{"compound": "Ga-doped wurtzite ZnO with Ga on 4.17% of cation sites and charge-compensating vacancies on 2.08% of cation sites", "system": "no applied stress, one quasirandom Zn45Ga2O48 supercell, lowest-energy route found for polarity inversion of 48 f.u., path unconstrained", "method": "HSE06 on r²SCAN+rVV10 geometries", "remark": "not checked against measurements", "activation barrier for ferroelectric switching [meV per formula unit]": 42.4}
{"compound": "β-Si3N4", "space_group": "P63/m", "system": "Hf on Si's site next to Si on N's site, charge -2, spin 1/2, on the N site with 3 Si at a mean 1.74 Å, about C1 symmetry, nucleus: Si with 3 N at 1.78 to 1.83 Å and 1 Si at 2.39 Å, 2.39 Å from the atom with the most spin", "method": "DD-PBE0 on HSE06 geometries", "remark": "the isotropic part lacks core polarization", "²⁹Si isotropic hyperfine coupling constant [MHz]": 14.8, "²⁹Si dipolar hyperfine coupling T (A∥ = a_iso + 2T) [MHz]": -14.5}
{"compound": "atomic Cu on a single HfSe2 sheet (1T polytype, isolated adatom)", "method": "rev-vdW-DF2", "remark": "the same calculation in r2SCAN+rVV10 missed its lab check on barriers", "lowest-barrier direction's hop activation energy [eV]": 0.536}
{"compound": "SiH3N(CH3)2 adsorbed on Si-terminated TaSi2(10-12) precovered with 11.8 Si per nm²", "system": "1.53 nm² cell", "method": "RPBE//rev-vdW-DF2", "remark": "the same calculation in rev-vdW-DF2 missed its lab check on clean surfaces", "binding energy to the surface (negative if bound) [eV]": -0.10}
{"compound": "Si", "system": "O_Si center, spin magnetic moments of 1 and 0 μB in charge states +1 and 0, respectively", "method": "HSE06 hybrid DFT", "remark": "it has rearranged away from the named sites; a lower electronic state was found; from an extrapolated curve; such values missed their lab check", "Franck–Condon energy EFC in final charge state +1, from the ground-state geometry of initial charge state 0 [eV]": 0.66}
{"compound": "SiBr adsorbed on Si-terminated ZrSi2(021) (axes c < a < b)", "method": "rev-vdW-DF2", "Bader charge on the adsorbate (net) [e]": -0.31, "ΔWF on adsorption, 0.92 nm² per adsorbate [eV]": 0.13, "highest-frequency harmonic mode of the adsorbate [cm-1]": 415}
{"compound": "non-crystalline In-Ga oxide of metal composition In:Ga = 2:1", "system": "O atom (bonded to 1 In and 2 Ga; 1.92 Å from the defect) at an O vacancy (charge +2; the missing O was bonded to 2 In and 1 Ga; nearest metals Ga at 2.0 Å, In at 2.3 Å, In at 2.6 Å, Ga at 2.9 Å and Ga at 3.7 Å)", "method": "LAK on r²SCAN geometries", "remark": "such values missed their lab check; a learned potential made the glass", "¹⁷O quadrupole coupling C_Q (eQV_zz/h) [MHz]": 5.41}
{"compound": "non-crystalline In-Ga oxide of metal composition In:Ga = 1:5", "system": "O atom (bonded to 3 Ga; 2.78 Å from the defect) at an O vacancy holding one H (charge -1; as H on metal; the missing O was bonded to 3 Ga; nearest metals Ga at 1.8 Å, Ga at 1.8 Å, Ga at 2.0 Å, Ga at 3.3 Å and Ga at 3.6 Å)", "method": "LAK on r²SCAN geometries", "remark": "such values missed their lab check; a learned potential made the glass; metals trap two of the electrons, and in HSE06 such forms are almost never as stable as charge +1", "¹⁷O quadrupole coupling C_Q (eQV_zz/h) [MHz]": 4.40}
{"compound": "hexagonal wurtzite AlN(0001) slab between the Ti-terminated (111) surfaces of two TiN electrodes shorted together", "system": "8 cation planes thick, rock-salt TiN strained to fit the film, abrupt single-domain model, with 1/3 N added for each outermost cation at its top interface, polarized away from the top interface", "method": "r²SCAN+rVV10", "remark": "not checked against measurements; includes any change in the interface's reconstruction", "energy relative to the stoichiometric interface (N2 reference at 0 K, uncorrected) [eV per N added]": 0.29}
{"compound": "reaction Ti(CH3CH(CH3)O)4* → Ti(CH3CH(CH3)O)3(CH3C(CH3)O)* + H* on Si/Ti-terminated C54-TiSi2(131) (axes a < b < c)", "method": "rev-vdW-DF2", "C-H bond length in the transition state (breaking bond) [Å]": 1.80, "rigid-slab imaginary frequency at the first-order saddle point, given as a positive number [cm-1]": 450, "Q_ads^TS (Bader, net) [e]": -0.60, "ZPE difference between transition state and initial state [eV]": -0.20}
{"compound": "the aqueous oxidation of the Ge-Ge bond of GeH2(GeH3)-GeH3 (a cluster model of germanium) by H2O2", "system": "3 further explicit waters, etchant at 1 mol/L, one-step oxidation", "method": "ωB97M-V/C-PCM//B3LYP-D4", "remark": "this method missed its lab check", "TS free energy vs. isolated reactants (2 new Ge-O bonds, Ge-Ge and O-O cleaved) at 25 °C [kJ/mol]": 180.3}
{"compound": "cubic diamond (C)", "system": "Zr_C center, charge -1, spin 1/2, about D2d symmetry, nucleus: C with 4 C at 1.48 to 1.57 Å, 2.61 Å from the atom with the most spin, mean of 8 alike", "method": "PBEsol on HSE06 geometries", "¹³C Fermi contact term a [MHz]": 57.2, "¹³C anisotropic hyperfine parameter b (A∥ = a + 2b) [MHz]": 0.81, "spin density integrated over the atom's Voronoi cell [electrons]": 0.015}
{"compound": "non-crystalline Ga-Zn oxide of metal composition Ga:Zn = 2:1", "system": "Zn atom (bonded to 4 O; 2.59 Å from the defect) at an O vacancy holding one H (charge +1; as H on metal; the missing O was bonded to 2 Ga and 2 Zn; nearest metals Ga at 1.7 Å, Ga at 2.2 Å, Zn at 2.5 Å, Zn at 2.5 Å and Zn at 2.9 Å)", "method": "LAK on r²SCAN geometries", "remark": "such values missed their lab check; a learned potential made the glass", "zinc-67 quadrupolar coupling C_Q [MHz]": 25.8}
{"compound": "Sb atom inserted into amorphous Ni50Ta50", "system": "relaxation started from the biggest holes in the network, averaged over sites", "method": "PBEsol on r²SCAN geometries", "remark": "the same calculation in r2SCAN missed its lab check; a learned potential made the glass; other atoms move most in some hops; single hops understate the barrier to diffusion", "activation energy of the lowest-barrier elementary jump [eV]": 1.93}
{"compound": "SiH2Cl2 adsorbed on Ni-terminated δ-Ni2Si(100) (axes b < a < c) precovered with 22.9 Ni per nm²", "system": "cell cross-section 1.05 nm^2", "method": "RPBE//rev-vdW-DF2", "remark": "the same calculation in rev-vdW-DF2 missed its lab check on clean surfaces; an adsorbed state may be short-lived; it may split as it lands; it binds differently on the clean surface", "E_ads − E_ads(clean surface), positive if weaker [eV]": 0.99}
{"compound": "sinoite (Si2N2O)", "system": "Co_Si center, charge -2, spin 3/2, about C1 symmetry, nucleus: Si with 1 O at 1.64 Å and 3 N at 1.64 to 1.74 Å, 2.98 Å from the atom with the most spin", "method": "HSE06 hybrid DFT", "remark": "the isotropic part lacks core polarization", "²⁹Si HFC Axx (principal value of smallest magnitude) [MHz]": -0.20, "²⁹Si principal hyperfine coupling constant (intermediate in magnitude) [MHz]": -0.66, "²⁹Si A-tensor eigenvalue of greatest magnitude [MHz]": -1.96}